dissociative ionization of gas-phase CClBrI$_2$ by electron impact to give CClBrI⁺ + I + 2e⁻ by PBE0-D3(BJ)//ωB97X-D3(BJ) => thermodynamic threshold (T = 0 K) 9.29 eV
dissociative ionization of gas-phase HfHCl$_3$ by electron impact to give HfHCl$_2$⁺ + Cl + 2e⁻ by B2GP-PLYP-D3(BJ)//ωB97X-D3(BJ) (remark: not checked against measurements) => thermodynamic threshold (T = 0 K) 12.98 eV